With transition-state theory on HSE06-D3(BJ)//r2SCAN+rVV10, we obtain for the reaction HfCl4 → HfCl3* + Cl* at a full inhibitor layer of butylphosphonic acid (bound by BuPO3H2 + OH* → PC4H10O3* + H2O; 3.3 per nm²) on a-HfO₂ slab with 6.7 surface OH per nm² (1.19 nm² surface unit cell, gas-phase pressure of 10 Pa) (remark: not checked against measurements; a lower path may exist; from a constrained structure, not a true saddle; one patch of a glass that a learned potential made; the top may be a constrained point on the way into the layer; with estimated vibrations) a log10 of the rate constant of the reaction from the adsorbed state in s⁻¹ (250 °C) of 3.2.

With transition-state theory on rev-vdW-DF2//r2SCAN+rVV10, we obtain for the reaction [C2H5S]* + HfCp(NMe2)3 → NMe2* + [C2H5S]Hf(C5H5)(NMe2)2 (HfCp(NMe2)3 = (cyclopentadienyl)tris(dimethylamido)hafnium) at a full inhibitor layer of diethyl sulfide (bound by Et2S → C2H5S* + C2H5*; 2.5 per nm²) on bare ruthenium(0001) (1.57 nm² surface unit cell, gas-phase pressure of 10 Pa) (remark: not checked against measurements; with estimated vibrations) a log10 of the rate constant of the reaction from the adsorbed state in s⁻¹ (250 °C) of -19.9.